Calculated properties

[DFT (LDA)] ZnPS3, 2D sheet: electron affinity = 3.55 eV
[DFT (PBEsol)] InScN2 (Pmc21), (010) surface, 12.2 Å film: electron affinity = 4.10 eV
[hybrid DFT (HSE06)] Bi3GaO6 (bismuth gallium oxide) (P21/c), (001) surface, 4.1 Å film (remark: doubtful: the cell's symmetry or starting geometry may have kept it from a lower structure): electron affinity = 2.60 eV
[MS-PBEl] CaHgBr2 (calcium mercury bromide) (R-3m), (11-20) surface, 6.2 Å film: electron affinity = 1.79 eV
[TASK] AgRaSF (P4/nmm), (100) surface, 4.3 Å film: electron affinity = 1.29 eV
[hybrid DFT (HSE06)] AgIn2AsSe2 (I-4m2), (100) surface, 8.5 Å film: electron affinity = 4.51 eV
[DFT (r2SCAN)] ZnCd4S4Te (Imm2), (010) surface, 8.3 Å film: electron affinity = 4.03 eV
[DFT (PBEsol)] Zn2Cd3S3Te2 (Cm), (010) surface, 6.3 Å film: electron affinity = 3.81 eV